Calculated properties

At the HSE06 on r2SCAN geometries level, a Zn atom (bonded to 4 O; 3.48 Å from the defect) at an O vacancy (charge 0; the missing O was bonded to 2 Ga and 1 Zn; nearest metals Ga at 1.3 Å, Zn at 1.8 Å, Ga at 2.4 Å, Ga at 2.9 Å and Zn at 3.5 Å) in amorphous Ga-Zn oxide (Ga:Zn = 5:1) (remark: such values missed their lab check; a learned potential made the glass) shows a quadrupole coupling C_Q of ⁶⁷Zn of 16.9 MHz. At the HSE06 on r2SCAN geometries level, a Zn atom (bonded to 4 O at 1.90 to 2.32 Å) in amorphous In-Ga-Zn oxide (In:Ga:Zn = 1:3:6) (defect-free, quenched sample 8) (remark: such values missed their lab check; a learned potential made the glass; the sign means little, as η is near 1) shows a quadrupole coupling C_Q of ⁶⁷Zn of 31.8 MHz. According to DFT-r2SCAN, a Zn atom (bonded to 4 O; 3.77 Å from the defect) at an O vacancy with one H 4.0 Å away (charge -1; as H on metal; the missing O was bonded to 1 Ga and 2 Zn; the metals nearest to the vacant site are Zn at 1.4 Å, Zn at 1.7 Å, Ga at 2.1 Å, Ga at 3.1 Å and Zn at 3.2 Å) in non-crystalline Ga-Zn oxide of metal composition Ga:Zn = 1:2 (remark: such values missed their lab check; a learned potential made the glass; metals trap two of the electrons, and in HSE06 such forms are almost never as stable as charge +1) has a quadrupole coupling C_Q of ⁶⁷Zn of 15.1 MHz and a field-gradient asymmetry η of 0.77. At the DFT-r2SCAN level, a Zn atom (bonded to 4 O; 3.04 Å from the defect) at an O vacancy holding two H (charge 0; as two H on metals; the missing O was bonded to 1 In and 3 Zn; nearest metals Zn at 1.8 Å, In at 1.8 Å, Zn at 2.2 Å, Zn at 2.7 Å and In at 3.2 Å) in amorphous In-Zn oxide (In:Zn = 1:2) (remark: such values missed their lab check; a learned potential made the glass) shows a quadrupole coupling C_Q of ⁶⁷Zn of 23.3 MHz and a field-gradient asymmetry η of 0.83. At the DFT-r2SCAN level, a Zn atom (bonded to 4 O; 3.19 Å from the defect) at an O vacancy (charge +2; the missing O was bonded to 5 Zn; nearest metals Zn at 2.3 Å, Zn at 2.3 Å, Zn at 2.4 Å, Zn at 2.6 Å and Zn at 2.7 Å) in non-crystalline Ga-Zn oxide of metal composition Ga:Zn = 1:5 (remark: such values missed their lab check; a learned potential made the glass; includes a lasting rearrangement of the glass) shows a quadrupole coupling C_Q of ⁶⁷Zn of 31.1 MHz and a field-gradient asymmetry η of 0.32. According to DFT-r2SCAN, a Zn atom (bonded to 4 O at 1.92 to 2.03 Å) in non-crystalline In-Zn oxide of metal composition In:Zn = 1:5 (quenched, defect-free, sample ID 4) (remark: such values missed their lab check; a learned potential made the glass) has a quadrupole coupling C_Q of ⁶⁷Zn of 13.4 MHz and a field-gradient asymmetry η of 0.26. At the LAK on r2SCAN geometries level, a Zn atom (bonded to 4 O and 1 H; to 5 O without the defect; 2.00 Å from the defect) at an O vacancy holding one H (charge -1; as H on metal; the missing O was bonded to 2 Ga and 1 Zn; nearest metals Ga at 1.7 Å, Zn at 2.0 Å, Ga at 2.5 Å, Zn at 3.0 Å and Ga at 3.1 Å) in non-crystalline Ga-Zn oxide of metal composition Ga:Zn = 2:1 (remark: such values missed their lab check; a learned potential made the glass; metals trap two of the electrons) shows a quadrupole coupling C_Q of ⁶⁷Zn of 33.5 MHz. According to LAK on r2SCAN geometries, a Zn atom (bonded to 4 O; 3.85 Å from the defect) at an O vacancy (charge +2; the missing O was bonded to 2 Ga and 1 Zn; nearest metals Zn at 1.5 Å, Ga at 2.1 Å, Ga at 2.9 Å, Zn at 3.1 Å and Ga at 3.3 Å) in non-crystalline Ga-Zn oxide of metal composition Ga:Zn = 1:1 (remark: such values missed their lab check; a learned potential made the glass; includes a lasting rearrangement of the glass) has a quadrupole coupling C_Q of ⁶⁷Zn of -28.5 MHz. At the HSE06 on r2SCAN geometries level, a Zn atom (bonded to 4 O; 3.24 Å from the defect) at an O vacancy holding one H (charge +1; as H on metal; the missing O was bonded to 2 In, 1 Ga and 1 Zn; nearest metals Ga at 1.7 Å, In at 2.2 Å, In at 2.5 Å, Zn at 2.5 Å and Ga at 3.2 Å) in amorphous In-Ga-Zn oxide (In:Ga:Zn = 2:1:3) (remark: such values missed their lab check; a learned potential made the glass; the sign means little, as η is near 1) shows a quadrupole coupling C_Q of ⁶⁷Zn of 30.0 MHz. At the HSE06 on r2SCAN geometries level, a Zn atom (bonded to 4 O; 2.74 Å from the defect) at interstitial H (charge -1; as H on metal; nearest metals In at 1.9 Å, In at 2.1 Å, Zn at 2.7 Å, Zn at 2.9 Å and In at 3.1 Å) in amorphous In-Ga-Zn oxide (In:Ga:Zn = 5:1:6) (remark: such values missed their lab check; a learned potential made the glass; usually not the lowest form at this charge) shows a quadrupole coupling C_Q of ⁶⁷Zn of 16.5 MHz.